Ba6Ge2O (space group #14) by r2SCAN meta-GGA -> bulk-to-shear modulus ratio 1.88, P-wave velocity VP 2.83 km/s, transverse elastic wave velocity vt 1.58 km/s, average speed of sound 1.76 km/s, Debye temp. 156 K, κL,min 0.30 W/(m K)